Calculated properties

Li2Ag5 (C2/m, no. 12), (001) surface, 8.6 Å film by DFT-PBE => mean nearest-neighbour distance 2.769 angstrom, slab thickness d between the centres of the outermost atoms 6.917 angstrom, separation of the closest pair of atoms 2.708 angstrom
LiSc (P4/mmm), (110) surface, 12.5 Å film by DFT-PBEsol => mean nearest-neighbour distance 2.938 angstrom, slab thickness d between the centres of the outermost atoms 10.45 angstrom, separation of the closest pair of atoms 2.893 angstrom
stannic sulfide (SnS2) (I-42d, no. 122), (110) surface, 5.7 Å film by DFT (LDA) => mean nearest-neighbour distance 2.367 angstrom, slab thickness d between the centres of the outermost atoms 3.930 angstrom, separation of the closest pair of atoms 2.346 angstrom
VSiC2 (P3m1, no. 156), (11-20) surface, 7.8 Å film by DFT-PBEsol => mean nearest-neighbour distance 1.854 angstrom, slab thickness d between the centres of the outermost atoms 6.418 angstrom, separation of the closest pair of atoms 1.790 angstrom
Mo2S3Se (Pm, no. 6), 2D slab, 1 layer by r2SCAN+D3(BJ) => mean nearest-neighbour distance 2.420 angstrom, vertical height h between the lowest and highest atoms 3.261 angstrom, cell length a 3.204 angstrom, b lattice parameter 5.545 angstrom
elemental magnesium (Mg), (10-11) thin film, about 11 Å thick, with Zn for the outermost Mg by DFT-PBE => mean nearest-neighbour distance 2.989 angstrom, vertical height h between the lowest and highest atoms 8.083 angstrom, minimum distance d_min from a substitution site to any atom in the rest of the slab 2.954 angstrom
ZrNb2 (Fmmm), (010) surface, 9.9 Å film by DFT-PBE => mean nearest-neighbour distance 2.834 angstrom, slab thickness d between the centres of the outermost atoms 7.558 angstrom, separation of the closest pair of atoms 2.729 angstrom
L10 CoPt, (110) surface, 11.3 Å film by DFT-PBEsol => mean nearest-neighbour distance 2.561 angstrom, slab thickness d between the centres of the outermost atoms 9.366 angstrom, separation of the closest pair of atoms 2.527 angstrom
PtCu4 (R-3m, no. 166), (10-11) surface, 6.8 Å film by DFT-PBEsol => mean nearest-neighbour distance 2.462 angstrom, slab thickness d between the centres of the outermost atoms 5.942 angstrom, separation of the closest pair of atoms 2.428 angstrom
orthorhombic perovskite lanthanum scandium oxide, (001) surface, 8.5 Å film by DFT-PBEsol => mean nearest-neighbour distance 2.111 angstrom, slab thickness d between the centres of the outermost atoms 7.300 angstrom, separation of the closest pair of atoms 1.977 angstrom
Ag2In5, (001) film, about 7 Å thick ({210} on the underlying cubic axes), with Al for the outermost In by DFT-PBEsol => mean nearest-neighbour distance 2.827 angstrom, vertical height h between the lowest and highest atoms 5.263 angstrom, minimum distance d_min from a substitution site to any atom in the rest of the slab 2.785 angstrom
orthorhombic nickel monogermanide (Pnma, no. 62), (001) surface, 11.5 Å film by DFT-PBEsol => mean nearest-neighbour distance 2.330 angstrom, slab thickness d between the centres of the outermost atoms 10.29 angstrom, separation of the closest pair of atoms 2.314 angstrom